{"compound": "Nb5Ru", "space_group": "P4/mmm", "system": "+1% biaxial strain in the (001) plane", "method": "DFT-PBEsol", "density of electronic states g(E) within roughly 0.2 eV on either side of the Fermi level [states/eV per atom]": 0.735, "elastic strain energy [meV atom⁻¹]": 3.171, "avg. in-plane stress (+ = tension) [GPa]": 3.528}
{"compound": "PdTa2", "space_group": "I4/mcm, no. 140", "system": "with the lattice vectors of Ta2Ni", "method": "DFT-r2SCAN", "density of electronic states g(E) within roughly 0.2 eV on either side of the Fermi level [states/eV per atom]": 0.850}
{"compound": "CsCl-type AlRe", "system": "with the lattice vectors of MnAl", "method": "OFR2", "density of electronic states g(E) within roughly 0.2 eV on either side of the Fermi level [states/eV per atom]": 0.873, "average band velocity magnitude at EF [10⁵ m/s]": 6.610}
{"compound": "TaHf2Si2", "space_group": "P4/mbm, no. 127", "method": "DFT-r2SCAN", "density of electronic states g(E) within roughly 0.2 eV on either side of the Fermi level [states/eV per atom]": 0.337}